Simulation summary

- W(110) (clean) vs. a-HfO2 (6.7 OH nm⁻²), initial uptake of tetrakis(dimethylamido)hafnium after the inhibitor trimethoxy(phenyl)silane (100 Pa; a full layer wherever it stays), 10 Pa precursor partial pressure: transition-state theory on r²SCAN+rVV10 (no better than guessing on published processes) (remark: this method missed its lab check on sticking probabilities; first steps on ideal surfaces, not a film's selectivity; one patch of a glass that a learned potential made; the limits are for a further step that takes 1 s or no time; this approach missed its lab check on selectivity; uptake on HfO2 is rough; uptake on W(110) may be too high) lower limit of log10 of the uptake-rate ratio W(110)/HfO2 at 150 °C 16.0, lower limit of log10 of the uptake-rate ratio W(110)/HfO2 at 250 °C 13.1, lower limit of log10 of the uptake-rate ratio W(110)/HfO2 at 350 °C 11.1, upper limit of log10(R_W(110)/R_HfO2) for uptake at 150 °C 29.0, upper limit of log10(R_W(110)/R_HfO2) for uptake at 250 °C 26.1, upper limit of log10(R_W(110)/R_HfO2) for uptake at 350 °C 24.2